Computed values

crystal	symmetry	theory	calculated minimum direct band gap [eV]
CdTl3F5	P4/nmm, tetragonal	hybrid DFT (HSE06)	4.02